Computed values

Compound  Symmetry  Case  Theory  Remark  Result  experiment
orthorhombic Ca$_2$SnGe  Amm2, orthorhombic  (010) slab, thickness t = 9.4 Å  PBE  -  workfunction 3.47 eV  -
orthorhombic Th$_2$SiGe  Pmc2$_1$, orthorhombic  -  PBEsol  -  bulk modulus B$_0$ 99 GPa  -
monoclinic Ti$_4$PdPtNi$_2$Si$_4$  Pm, monoclinic  -  MACE-MPA-0 (machine-learned potential)  -  G$_H$ 83.97 GPa; Young's modulus (Voigt–Reuss–Hill average) 215.7 GPa; maximum phonon frequency at Γ (simulation cell) 364.6 1/cm; excess enthalpy over a mechanical mixture of Pmc21 Ti$_2$PtNiSi$_2$ and Pmc21 Ti$_2$PdNiSi$_2$ 0.272 meV/atom; polycrystalline Poisson's ratio ν (Hill average) 0.284; longitudinal sound velocity v$_l$ (polycrystalline) 6.274 km s⁻¹  -
ZrN  -  thin (10-10)-oriented layer, ≈8 Å thick, Zr → Hf substitution at the outermost Zr sites  PBEsol  -  workfunction 3.72 eV  -
trigonal InGaPAs  P3m1, trigonal  -  PBEsol  doubtful: it includes the strain energy of another functional's geometry  formation energy per atom -0.24 eV atom⁻¹  -
monoclinic AlB$_2$N$_3$  Cm, monoclinic  point defect V$_{N}^{×}$ (next to 2 B), 30-atom supercell  PBE0@PBE  -  computed HOMO-LUMO gap 2.207 eV; net magnetic moment of the simulation cell (spin only) 1 Bohr magnetons; highest spin magnetic moment among all atomic sites 0.067 Bohr magnetons  -
ZnCd2Mn3Te6  P312  -  SevenNet-l3i5 (machine-learned potential)  not the ground state  bulk modulus B$_0$ 46 GPa  -
orthorhombic InAl$_2$Sb$_3$  Imm2, orthorhombic  -  PBEsol  -  cell volume per atom 31.0 Å³/atom  -
delafossite CuInO$_2$  -  (10-10) slab, thickness t = 4.8 Å  PBEsol  -  workfunction 5.41 eV  -
tetragonal YScN$_2$  P4/nmm, tetragonal  (100) slab, thickness t = 6.7 Å  HSE06  -  conduction band minimum below the vacuum level 1.87 eV  -
rhombohedral PtNiTe$_2$  R3m, rhombohedral  -  MACE-MPA-0 (machine-learned potential)  -  formation energy per atom -0.26 eV atom⁻¹  -
trigonal Si$_2$CGe  P3m1, trigonal  point defect V$_{Ge}^{×}$ (site 2 of 3), 36-atom supercell  LDA  -  near-Fermi-level density of states (DOS, window half-width ≈ 0.4 eV) 0.207 states/eV per atom  -
rock salt LuS  -  point defect V$_{Lu}^{×}$, 32-atom supercell  PBE  -  near-Fermi-level density of states (DOS, window half-width ≈ 0.4 eV) 0.374 states/eV per atom  -
rhombohedral BiSb  R3m, rhombohedral  (11-20) slab, thickness t = 6.7 Å  PBE  -  computed lowest direct band-gap energy E$_{dir}$ 0.586 eV  -
cubic PdAl$_2$  Fm-3m, cubic  -  MS2  -  near-Fermi-level density of states (DOS, window half-width ≈ 0.2 eV) 0.385 states/eV per atom; average Fermi velocity 10.67 10⁵ m/s  -
rhombohedral CdZn$_4$S$_4$Te  R3m, rhombohedral  -  PET-OMAD-S+D3(BJ) (machine-learned potential)  -  bulk modulus B$_0$ 69 GPa  -
tetragonal HfZrSi$_2$O$_8$  I-4m2, tetragonal  point defect Al$_{Si}$ (site 1 of 2), sublattice concentration 1/6  PBE  doubtful: the moment doesn't fit the electron count, so bands are partly filled on this k-mesh  net magnetic moment of the simulation cell (spin only) 0.559 Bohr magnetons; highest spin magnetic moment among all atomic sites 0.054 Bohr magnetons  -
WSeTe  P-6m2  neutral Se-on-Te antisite, 24-atom cell, from the pure elements  rev-vdW-DF2  -  defect formation enthalpy ΔH$_f$ -0.82 eV  -
TiH2  -  (101) film, about 8 Å thick  r2SCAN  -  near-Fermi-level density of states (DOS, window half-width ≈ 0.2 eV) 0.487 states/eV per atom  -
tetragonal SrCo$_2$As$_2$  I4/mmm, tetragonal  -  r2SCAN  -  magnetization M 0.27 μB/atom  -
orthorhombic WMoO$_6$  Pmn2$_1$, orthorhombic  -  rev-vdW-DF2  -  harmonic average of the effective mass of holes over crystal directions 1.834 m_0  -
beta-Si$_3$N$_4$  -  (0001) slab, thickness t = 7.3 Å  PBE+D3  -  computed lowest direct band-gap energy E$_{dir}$ 1.873 eV  bulk Si3N4 (γ, spinel, Fd-3m): band gap 5.05 eV
cubic Cs$_2$SnI$_6$  Fm-3m, cubic  (111) slab, thickness t = 6.7 Å  PBEsol  -  γ$_{surf}$ 0.06 J m-2  -
YScAl2N4  Cmmm  -  TPSS  doubtful: it includes the strain energy of another functional's geometry  excess enthalpy over a mechanical mixture of Cmmm YSc$_3$N$_4$ and Cmmm YAl$_3$N$_4$ 170.1 meV/atom  -